Q: What does r2SCAN give for an In atom (bonded to 5 O; to 6 O without the defect; 2.52 Å from the defect) at an O vacancy (charge +2; the missing O was bonded to 2 In and 2 Ga; nearest metals Ga at 2.0 Å, Ga at 2.3 Å, In at 2.5 Å, In at 2.5 Å and Ga at 3.0 Å) in a-InGaZnO4 model prepared by cooling at 3 K/ps (remark: not checked against measurements; a learned potential made the glass; without the cell's charged background, about 0.2 eV higher per unit of positive charge; with the core hole its sign may differ)?
A: The In 1s BE shift (initial state only) vs. mean In BE of the defect-free film is 0.31 eV and the defect-induced initial-state shift in the In 1s binding energy of the same atom is 0.27 eV.